Calculated properties

Formula  Symmetry  System  Method  Remark  Result
Ru(0001) with 1 ML of H in fcc sites  -  N atom (in C11H24N3Zr, which has no bond to the surface; bonded to H, 2 C and Zr) of reacted ZrCp(NMe2)3 (turned into C11H24N3Zr (with H from the slab, with no bond to the surface)), coverage 0.99 per nm²  r²SCAN ΔSCF on r²SCAN+rVV10 geometries  not checked against measurements; other products may be lower; the hole is probably overscreened in this small cell; a charge-transfer final state, so the main line may lie higher  core-level N 1s binding-energy shift (relative to N bonded to 2 C and Zr in gaseous ZrCp(NMe2)3, after adding the adsorbate-free surface's work function) 2.79 eV; final-state (screening) part of the N 1s shift (relative to N bonded to 2 C and Zr in gaseous ZrCp(NMe2)3, after adding the adsorbate-free surface's work function) -1.18 eV
a-InZnO (In:Zn = 1:3)  -  Zn atom (bonded to 4 O at 1.95 to 2.11 Å), defect-free, quenched sample 1  r²SCAN with semicore states  such values missed their lab check; a learned potential made the glass  quadrupole coupling C_Q of ⁶⁷Zn 17.5 MHz
Ti_6 on TiN(111) with the next N plane completely substituted by O  -  unreacted with the surface  PBEsol  the same calculation in r2SCAN+rVV10 missed its lab check; its magnetic state differs between methods; an idealized termination  energy of the heaped or upright form less the flat-lying form 0.53 eV
free-standing (101) slab of tetragonal (P42/nmc) Hf0.5Zr0.5O2 with 5 cation layers  -  indexed on a 3.6 × 3.6 × 5.2 Å cell, Hf and Zr in alternate planes, with 3 NH3 taken up on each face per 45 Å² cell  one-shot HSE06 on r²SCAN+rVV10 orbitals and geometries  not checked against measurements; it may have no barrier to the lower form; only metastable  surface energy (mean of both faces, relative to the crystal and free NH3 at 0 K) 0.38 J/m²; energy relative to the bulk monoclinic (P21/c) phase and free NH3 at 0 K 233.4 meV per cation; energy change from the bare film (per NH3 taken up, negative if favorable) -0.748 eV
dimerized Ge(100) (2×1) fully covered by OH/H pairs, one per dimer, with the OH groups in line along one side of the row  -  C atom (in C9H24HfN3; bonded to 2 H, N and C; one of 3 alike) of the adsorbed product of the step O-H* + Hf(NEtMe)4 → O-Hf(NEtMe)3* + HNEtMe, coverage 0.78 per nm²  HSE06 ΔSCF on r²SCAN+rVV10 geometries  not checked against measurements; the product may have lower forms  core-level C 1s binding-energy shift (relative to C bonded to 2 H, N and C in gaseous Hf(NEtMe)4) -0.56 eV
polar orthorhombic (Pca21) Hf0.5Zr0.5O2 with Sm on 6.25% of the cation sites and compensating vacancies on 1.56% of the O sites  -  stress-free, one quasi-random Hf15Zr15Sm2O63 cell  r²SCAN+rVV10  -  mean Born effective charge of Sm 4.10 e; mean Born effective charge of Hf 5.22 e; mean Born effective charge of Zr 5.29 e; mean Born effective charge of O -2.63 e
β-Si3N4(0001) with 6.0 OH and 6.0 NH per nm², after replacing 4.0 OH per nm² by Cl  -  reaction OH(surface) + HCl(g) → Cl(surface) + H2O(g), 1.50 nm² cell  rev-vdW-DF2//r²SCAN+rVV10  not checked against measurements; the starting surface has a lower form  mean reaction energy (from zero up to this coverage) 0.23 eV; mean reaction energy (from 2.0 per nm² up to this coverage) 0.23 eV
Mo(CH2CHCH2)Cp adsorbed on Mo(110)  -  -  r²SCAN+rVV10//rev-vdW-DF2  the same calculation in rev-vdW-DF2 missed its lab check  formation energy (against Mo(s), CH4(g) and H2(g)) 6.72 eV
rutile TiO2 with 2 Ti replaced by Sc and 1 oxygen vacancy in a supercell of 8 formula units  -  lowest arrangement found, (001) film at +2% biaxial strain, space group Imm2, the ideal rutile cell's axes a ≤ b  PBEsol on r²SCAN+rVV10 geometries  this method missed its lab check  optical permittivity along a 5.66; optical permittivity along b 5.66; optical permittivity along c 6.42
uncovered (111) face of CoSi2 with a terminal silicon–cobalt–silicon trilayer  -  surface Co atom (bonded to 7 Si, and to Hf of the adsorbate; 0.6 Å below the adsorbate-free surface's top heavy atom; one of 3 alike) beside intact adsorbed Hf(NEtMe)4, coverage 0.91 per nm²  r²SCAN ΔSCF on r²SCAN+rVV10 geometries  its lab check passed, but had no case like this; its calibration, in a metal, may not carry over  core-level Co 2p3/2 binding energy (from the Fermi level, calibrated to one measured line) 778.37 eV
MgO  Fm-3m  Pt on Mg's site  HSE06  -  distance from the Pt atom to its nearest neighbour, O (charge -1) 2.24 Å; displacement of the Pt atom from the lattice site (charge -1) 0.00 Å; distance from the Pt atom to its nearest neighbour, O (charge -2) 2.02 Å; displacement of the Pt atom from the lattice site (charge -2) 0.87 Å
M-phase (P21/c) HfO2 (-111) film with 5 layers of metal ions and vacuum on both sides  -  at -3% biaxial strain, bare  r²SCAN+rVV10  not checked against measurements  mean bond length of O bound to 2 cations (at the surface) 1.96 Å; mean Bader charge of O bound to 2 cations (at the surface) -1.21 e; mean bond length of O bound to 3 cations (at the surface) 2.10 Å; mean Bader charge of O bound to 3 cations (at the surface) -1.32 e; mean bond length of O bound to 4 cations (at the surface) 2.16 Å; mean Bader charge of O bound to 4 cations (at the surface) -1.35 e
Zn–Pb pair (neutral atoms, isolated)  -  lowest electronic state found, classical scattering by the repulsive part of the potential, by centre-of-mass energy  scalar-relativistic LDA  not checked against measurements  momentum-transfer cross section (at 100 eV) 4.77 Å²; momentum-transfer cross section (at 300 eV) 3.11 Å²; momentum-transfer cross section (at 1000 eV) 1.75 Å²; momentum-transfer cross section (at 3000 eV) 0.972 Å²
the Al vacancy on Al-terminated fluorite PtAl2(111)  -  ideal cut, lowest-energy termination  PBEsol  the same calculation in r2SCAN missed its lab check on pure metals' adatoms  migration barrier 0.94 eV; activation energy of diffusion, formation plus migration (stoichiometric crystal at 300 °C) 2.12 eV
GaN  -  N_Ga, charge +1, spin 1/2, about C3v symmetry, nucleus: Ga with 4 N at 1.93 to 1.94 Å, 4.9 Å from the atom with the most spin  HSE06  -  quadrupole coupling eQVzz/h of ⁶⁹Ga 5.54 MHz; field-gradient asymmetry η 0.00; net spin on the atom (in its Voronoi cell) 0.001 electrons; net p spin on the atom (in its PAW sphere) 0.001 electrons
Si–Si bond cleavage in the silicon cluster model Si(SiH3)2(OH)-SiH3 by OH⁻ in the presence of N(CH3)4⁺ in aqueous solution  -  3 further explicit waters, etchant at 1 mol/L, its parts already together, associative path  r²SCAN-D4/SMD//B3LYP-D4  this method missed its lab check  Gibbs energy of the product complex relative to the separated reactants (25 °C) -93.5 kJ/mol
As(NMe2)3 adsorbed on hydroxylated α-Al2O3(0001), with 15.3 bridging OH per nm²  -  coverage 0.73 per nm², intact  RPBE-D3//r²SCAN+rVV10  not checked against measurements  adsorption energy (negative if bound) -0.87 eV
reaction TiI4(g) + 4 SiHCl3(g) + 2 H2(g) → TiSi2(s) + 2 SiCl4(g) + 4 HCl(g) + 4 HI(g)  -  -  r²SCAN+rVV10//rev-vdW-DF2  this method missed its lab check, putting depositions too far uphill  electronic reaction energy 6.23 eV; reaction free energy with each gas at 1 bar (200 °C) 4.35 eV; reaction free energy with each gas at 1 bar (300 °C) 3.99 eV; reaction free energy with each gas at 1 bar (400 °C) 3.64 eV
clean W(110) surface  -  Cl atom (in BCl; bonded to B) of reacted BCl3 (split into BCl (on W) and 2 × Cl (on W)), coverage 0.88 per nm²  r²SCAN+rVV10  other products may be lower  bond length Cl-B 1.78 Å; height above the adsorbate-free surface's top heavy atom 3.2 Å
the reaction Hf(CH3NCH2)(N(CH3)2)* → Hf(N(CH3)2)* + CH3NCH2* on Si-terminated HfSi(210) (axes b < c < a)  -  -  optB88-vdW//rev-vdW-DF2  the same calculation in rev-vdW-DF2 missed its lab check  activation barrier from the adsorbed reactant 1.68 eV
Si–Si bond rupture in aqueous medium with F⁻ as the etching species (silicon represented by the cluster Si(OH)3–SiH3)  -  6 further explicit waters, etchant at 1 mol/L, associative path  ωB97M-V/SMD//B3LYP-D4  this method missed its lab check  electronic energy of the product complex relative to the separated reactants -153.4 kJ/mol
amorphous Ga-Zn oxide (Ga:Zn = 1:1)  -  Zn atom (with a share of the trapped electrons; neighbours O at 1.94, 2.03 and 2.20 Å; nearest metal Ga at 2.57 Å; 1.75 Å from the defect) at an O vacancy (charge 0; the missing O was bonded to 2 Ga and 2 Zn; nearest metals Zn at 1.7 Å, Ga at 1.8 Å, Ga at 1.8 Å, Zn at 2.6 Å and Zn at 3.1 Å)  HSE06 ΔSCF on r²SCAN geometries  not checked against measurements; a learned potential made the glass  core-level Zn 2p binding-energy shift (relative to its element's mean in the defect-free film) 0.38 eV
Al(N(CH3)2)2Cp(ads) on aluminum/cobalt-terminated CoAl(110)  -  -  rev-vdW-DF2  the program warned about an electronic state  shortest bond from adsorbate Al to surface Co 2.45 Å; shortest bond from adsorbate Al to surface Al 2.61 Å; shortest bond from adsorbate N to surface Co 2.12 Å; shortest bond from adsorbate C to surface Co 2.05 Å; shortest bond from adsorbate C to surface Al 2.32 Å; longest Al-N bond length within the adsorbate 1.92 Å
gaseous OsH⁻  -  triplet, anion of: osmium monohydride  ωB97M-V//ωB97X-D3(BJ)  a ground state's spin is unsure  electronic energy of the quintet relative to the triplet 0.13 eV